We ran r2SCAN+rVV10 shifted to the HSE06 gap on Na2PbPaCl8 in P2/m and found that its long-wavelength limit of the optical refractive index n∞ is 1.72, its electronic part of the relative permittivity (εel) is 2.95, its refractive index n (λ = 589 nm) is 1.74, its Δn(λ → ∞) is 0.072, its optical birefringence at 589 nm is 0.079 and its V-number is 40.

When FeVO4 in Imma is calculated with r2SCAN+U shifted to the HSE06 gap, the long-wavelength limit of the optical refractive index n∞ is 2.48, the electronic part of the relative permittivity (εel) is 6.15, the refractive index n (λ = 589 nm) is 2.65, the Δn(λ → ∞) is 0.344, the optical birefringence at 589 nm is 0.446 and the V-number is 10.

We ran r2SCAN shifted to the HSE06 gap on RbBe2InF8 in C2/m and found that its long-wavelength limit of the optical refractive index n∞ is 1.37, its electronic part of the relative permittivity (εel) is 1.87, its refractive index n (λ = 589 nm) is 1.37, its Δn(λ → ∞) is 0.009, its optical birefringence at 589 nm is 0.009 and its V-number is 110.

We ran r2SCAN shifted to the HSE06 gap on Y3MgAlS7 in P6_3 and found that its long-wavelength limit of the optical refractive index n∞ is 2.43, its electronic part of the relative permittivity (εel) is 5.89, its refractive index n (λ = 589 nm) is 2.54, its Δn(λ → ∞) is 0.001, its optical birefringence at 589 nm is 0.003 and its V-number is 17.

We ran r2SCAN shifted to the HSE06 gap on Ca3GeN3 in R-3 and found that its long-wavelength limit of the optical refractive index n∞ is 2.38, its electronic part of the relative permittivity (εel) is 5.68, its refractive index n (λ = 589 nm) is 2.58, its Δn(λ → ∞) is 0.188, its optical birefringence at 589 nm is 0.447 and its photon energy at which the direct absorption coefficient reaches 1 μm⁻¹ is 1.67 eV.

We ran r2SCAN+rVV10 shifted to the HSE06 gap on Tl2U2Se5 in Cmce and found that its long-wavelength limit of the optical refractive index n∞ is 3.16, its electronic part of the relative permittivity (εel) is 10.0, its refractive index n (λ = 589 nm) is 3.41, its Δn(λ → ∞) is 0.307, its optical birefringence at 589 nm is 0.282 and its photon energy at which the direct absorption coefficient reaches 1 μm⁻¹ is 1.37 eV.

We ran r2SCAN shifted to the HSE06 gap on Zn2GaV3O11 in P-1 and found that its long-wavelength limit of the optical refractive index n∞ is 2.10, its electronic part of the relative permittivity (εel) is 4.41, its refractive index n (λ = 589 nm) is 2.17, its Δn(λ → ∞) is 0.088, its optical birefringence at 589 nm is 0.097 and its V-number is 22.

We ran r2SCAN+U shifted to the HSE06 gap on FeSnWO6 in C2/c and found that its long-wavelength limit of the optical refractive index n∞ is 2.35, its electronic part of the relative permittivity (εel) is 5.51, its refractive index n (λ = 589 nm) is 2.61, its Δn(λ → ∞) is 0.189, its optical birefringence at 589 nm is 0.439 and its photon energy at which the direct absorption coefficient reaches 1 μm⁻¹ is 1.96 eV.

We ran r2SCAN shifted to the HSE06 gap on CaSbF5 in C2/c and found that its long-wavelength limit of the optical refractive index n∞ is 1.51, its electronic part of the relative permittivity (εel) is 2.29, its refractive index n (λ = 589 nm) is 1.53, its Δn(λ → ∞) is 0.057, its optical birefringence at 589 nm is 0.063 and its V-number is 43.

When Rb3SrCa2Cl9 in P-3m1 is calculated with r2SCAN+rVV10 shifted to the HSE06 gap, the long-wavelength limit of the optical refractive index n∞ is 1.60, the electronic part of the relative permittivity (εel) is 2.58, the refractive index n (λ = 589 nm) is 1.62, the Δn(λ → ∞) is 0.001, the optical birefringence at 589 nm is 0.002 and the V-number is 46.

When NaLi4I5 in I4/mmm is calculated with r2SCAN+rVV10 shifted to the HSE06 gap, the long-wavelength limit of the optical refractive index n∞ is 1.98, the electronic part of the relative permittivity (εel) is 3.92, the refractive index n (λ = 589 nm) is 2.04, the Δn(λ → ∞) is 0.001, the optical birefringence at 589 nm is 0.001 and the V-number is 25.

We ran r2SCAN+rVV10 shifted to the HSE06 gap on C10H20I2N2O2Si2 in P2_1/c and found that its long-wavelength limit of the optical refractive index n∞ is 1.74, its electronic part of the relative permittivity (εel) is 3.03, its refractive index n (λ = 589 nm) is 1.77, its Δn(λ → ∞) is 0.119, its optical birefringence at 589 nm is 0.133 and its V-number is 32.

We ran r2SCAN shifted to the HSE06 gap on K2PdBrF3 in Amm2 and found that its long-wavelength limit of the optical refractive index n∞ is 1.70, its electronic part of the relative permittivity (εel) is 2.89, its refractive index n (λ = 589 nm) is 1.74, its Δn(λ → ∞) is 0.207, its optical birefringence at 589 nm is 0.245 and its photon energy at which the direct absorption coefficient reaches 1 μm⁻¹ is 3.31 eV.

When MoTeSe in P63mc is calculated with r2SCAN+rVV10 shifted to the HSE06 gap, the long-wavelength limit of the optical refractive index n∞ is 3.78, the electronic part of the relative permittivity (εel) is 14.3, the refractive index n (λ = 589 nm) is 4.84, the Δn(λ → ∞) is 0.795, the optical birefringence at 589 nm is 1.317 and the photon energy at which the direct absorption coefficient reaches 1 μm⁻¹ is 1.63 eV.

We ran r2SCAN shifted to the HSE06 gap on Na3Ag(NO3)4 in R32 and found that its long-wavelength limit of the optical refractive index n∞ is 1.62, its electronic part of the relative permittivity (εel) is 2.61, its refractive index n (λ = 589 nm) is 1.64, its Δn(λ → ∞) is 0.314, its optical birefringence at 589 nm is 0.339 and its V-number is 33.

When Li3Sc2NpSe6 in C2/m is calculated with r2SCAN shifted to the HSE06 gap, the long-wavelength limit of the optical refractive index n∞ is 2.62, the electronic part of the relative permittivity (εel) is 6.89, the refractive index n (λ = 589 nm) is 3.05, the Δn(λ → ∞) is 0.301, the optical birefringence at 589 nm is 0.669 and the photon energy at which the direct absorption coefficient reaches 1 μm⁻¹ is 1.78 eV.

In the lab, LiAlSi2O6 (C2/c) shows a refractive index of 1.68 (spodumene, at 589 nm, single value for birefringent crystal) and a size of the birefringence of 0.015 (spodumene, single crystal, natural gem mineral). When LiAlSi2O6 in C2/c is calculated with r2SCAN shifted to the HSE06 gap, the long-wavelength limit of the optical refractive index n∞ is 1.63, the electronic part of the relative permittivity (εel) is 2.66, the refractive index n (λ = 589 nm) is 1.64, the Δn(λ → ∞) is 0.012, the optical birefringence at 589 nm is 0.012 and the V-number is 88.

When RbKCl2F8 in I-4 is calculated with r2SCAN shifted to the HSE06 gap, the long-wavelength limit of the optical refractive index n∞ is 1.64, the electronic part of the relative permittivity (εel) is 2.70, the refractive index n (λ = 589 nm) is 1.67, the Δn(λ → ∞) is 0.402, the optical birefringence at 589 nm is 0.434 and the V-number is 33.

We ran r2SCAN shifted to the HSE06 gap on LaAuSn in F-43m and found that its long-wavelength limit of the optical refractive index n∞ is 4.53, its electronic part of the relative permittivity (εel) is 20.5, its refractive index n (λ = 589 nm) is 4.52, its photon energy at which the direct absorption coefficient reaches 1 μm⁻¹ is 0.90 eV, its computed energy difference ΔE (absorption onset minus band gap) is 0.57 eV and its photon energy at which the direct absorption coefficient reaches 10 μm⁻¹ is 1.35 eV.

When Cs2CaGeI6 in P4/mmm is calculated with r2SCAN+rVV10 shifted to the HSE06 gap, the long-wavelength limit of the optical refractive index n∞ is 2.32, the electronic part of the relative permittivity (εel) is 5.37, the refractive index n (λ = 589 nm) is 2.64, the Δn(λ → ∞) is 0.283, the optical birefringence at 589 nm is 0.553 and the photon energy at which the direct absorption coefficient reaches 1 μm⁻¹ is 1.61 eV.

When MnS6F2 in C2/m is calculated with r2SCAN+rVV10 shifted to the HSE06 gap, the long-wavelength limit of the optical refractive index n∞ is 2.27, the electronic part of the relative permittivity (εel) is 5.17, the refractive index n (λ = 589 nm) is 2.39, the Δn(λ → ∞) is 0.405, the optical birefringence at 589 nm is 0.469 and the photon energy at which the direct absorption coefficient reaches 1 μm⁻¹ is 2.86 eV.

When CsGdHgTe3 in Cmcm is calculated with r2SCAN+rVV10 shifted to the HSE06 gap, the long-wavelength limit of the optical refractive index n∞ is 2.69, the electronic part of the relative permittivity (εel) is 7.22, the refractive index n (λ = 589 nm) is 3.14, the Δn(λ → ∞) is 0.255, the optical birefringence at 589 nm is 0.427 and the photon energy at which the direct absorption coefficient reaches 1 μm⁻¹ is 1.91 eV.

When Li2O2 in C2/m is calculated with r2SCAN shifted to the HSE06 gap, the long-wavelength limit of the optical refractive index n∞ is 1.60, the electronic part of the relative permittivity (εel) is 2.57, the refractive index n (λ = 589 nm) is 1.62, the Δn(λ → ∞) is 0.321, the optical birefringence at 589 nm is 0.338 and the V-number is 47.

We ran r2SCAN+rVV10 shifted to the HSE06 gap on Na2TeCl6 in R-3 and found that its long-wavelength limit of the optical refractive index n∞ is 2.00, its electronic part of the relative permittivity (εel) is 4.02, its refractive index n (λ = 589 nm) is 2.11, its Δn(λ → ∞) is 0.023, its optical birefringence at 589 nm is 0.019 and its V-number is 12.

We ran r2SCAN shifted to the HSE06 gap + SOC on LaSAt in R-3m and found that its long-wavelength limit of the optical refractive index n∞ is 2.33, its electronic part of the relative permittivity (εel) is 5.42, its refractive index n (λ = 589 nm) is 2.48, its Δn(λ → ∞) is 0.034, its optical birefringence at 589 nm is 0.048 and its V-number is 11.

When Ca2AcCuS4 in Cmcm is calculated with r2SCAN shifted to the HSE06 gap, the long-wavelength limit of the optical refractive index n∞ is 2.35, the electronic part of the relative permittivity (εel) is 5.55, the refractive index n (λ = 589 nm) is 2.48, the Δn(λ → ∞) is 0.091, the optical birefringence at 589 nm is 0.119 and the photon energy at which the direct absorption coefficient reaches 1 μm⁻¹ is 2.80 eV.

We ran r2SCAN+U+rVV10 shifted to the HSE06 gap on Rb2MoI2Cl4 in I4/mmm and found that its long-wavelength limit of the optical refractive index n∞ is 1.99, its electronic part of the relative permittivity (εel) is 3.97, its refractive index n (λ = 589 nm) is 2.10, its Δn(λ → ∞) is 0.098, its optical birefringence at 589 nm is 0.132 and its photon energy at which the direct absorption coefficient reaches 1 μm⁻¹ is 2.99 eV.

When LiAg3Mn2O6 in C2/m is calculated with r2SCAN+U shifted to the HSE06 gap, the long-wavelength limit of the optical refractive index n∞ is 2.70, the electronic part of the relative permittivity (εel) is 7.30, the refractive index n (λ = 589 nm) is 3.01, the Δn(λ → ∞) is 0.087, the optical birefringence at 589 nm is 0.159 and the photon energy at which the direct absorption coefficient reaches 1 μm⁻¹ is 2.56 eV.

We ran r2SCAN+rVV10 shifted to the HSE06 gap on PbEu3I8 in P3m1 and found that its long-wavelength limit of the optical refractive index n∞ is 2.01, its electronic part of the relative permittivity (εel) is 4.05, its refractive index n (λ = 589 nm) is 2.10, its Δn(λ → ∞) is 0.067, its optical birefringence at 589 nm is 0.102 and its photon energy at which the direct absorption coefficient reaches 1 μm⁻¹ is 2.79 eV.

We ran r2SCAN shifted to the HSE06 gap on RbLaW2O8 in C2/m and found that its long-wavelength limit of the optical refractive index n∞ is 2.02, its electronic part of the relative permittivity (εel) is 4.07, its refractive index n (λ = 589 nm) is 2.06, its Δn(λ → ∞) is 0.019, its optical birefringence at 589 nm is 0.022 and its V-number is 31.

When K3CuCd2F9 in C2/m is calculated with r2SCAN shifted to the HSE06 gap, the long-wavelength limit of the optical refractive index n∞ is 1.46, the electronic part of the relative permittivity (εel) is 2.12, the refractive index n (λ = 589 nm) is 1.47, the Δn(λ → ∞) is 0.009, the optical birefringence at 589 nm is 0.009 and the V-number is 80.

We ran r2SCAN+rVV10 shifted to the HSE06 gap on NiIn2Se4 in P1 and found that its long-wavelength limit of the optical refractive index n∞ is 2.72, its electronic part of the relative permittivity (εel) is 7.39, its refractive index n (λ = 589 nm) is 3.17, its Δn(λ → ∞) is 0.173, its optical birefringence at 589 nm is 0.152 and its photon energy at which the direct absorption coefficient reaches 1 μm⁻¹ is 1.83 eV.